DFT results

In experiments on FeSi2 (β, Cmce), the smallest direct gap is 0.87 eV (77 K, optical measurements). LDA gives FeSi2 (No. 136) a theoretical smallest direct gap of 0.861 eV.

HSE06 predicts that ordered Al0.8Ga0.2N (No. 166) has a theoretical smallest direct gap of 5.735 eV, an orientationally averaged effective hole mass (harmonic average) of 0.953 mₑ, an arithmetic mean of the Voigt and Reuss shear moduli of 219.9 GPa, a Young's modulus (Voigt–Reuss–Hill average) of 521.0 GPa, an elastic stiffness c11 of 630.3 GPa and an elastic stiffness c12 of 126.4 GPa.

DD-r2SCANH predicts that Bi2O2S (No. 164) (+1% biaxial strain in the (0001) plane) has a theoretical smallest direct gap of 2.778 eV.

HSE03+SOC predicts that Li2AgAsS4 (I-42m) has a theoretical smallest direct gap of 2.729 eV.

r2SCAN0 gives ordered AlAs0.4Sb0.6 (No. 44) a theoretical smallest direct gap of 2.390 eV.

PBEsol predicts that TiSiC2 (No. 186) has a theoretical smallest direct gap of 1.004 eV.

HSE06 predicts that ordered AuGaSe0.5Te1.5 (No. 5) has a theoretical smallest direct gap of 0.243 eV.

Measurements on As2O3 (monoclinic, P21/c) at ambient pressure find a band gap of 4.0 eV. HSE06 predicts that As2O3 (No. 159) (at 7.5 GPa) has a theoretical smallest direct gap of 3.572 eV.

HSE12s predicts that BiMg2Ca4AsSb2 (No. 6) has a theoretical smallest direct gap of 1.013 eV.

DD-RSH-CAM predicts that K3ClBr2 (No. 164) (at 1 GPa) has a theoretical smallest direct gap of 8.071 eV.

DD-RSH-CAM predicts that NbAl2KO6 (No. 12) has a theoretical smallest direct gap of 6.657 eV.

HISS+SOC predicts that KRbAl2S4 (Pm) has a theoretical smallest direct gap of 4.897 eV.

r2SCAN-L predicts that ordered Cd0.75Zn0.25Se0.25Te0.75 (No. 160) has a theoretical smallest direct gap of 0.774 eV.

PBEsol predicts that InScS2 (No. 166) (-1% biaxial strain in the (0001) plane) has a theoretical smallest direct gap of 1.171 eV.

HISS gives Mo2SnWS8 (No. 187) a theoretical smallest direct gap of 1.466 eV.

In the lab, GaP0.5As0.5 (alloy, F-43m) shows a smallest direct gap of 2.04 eV (polycrystal, 1e+17 carriers per cm³, 300 K, electroreflectance). LDA predicts that ordered GaP0.5As0.5 (No. 156) has a theoretical smallest direct gap of 0.743 eV.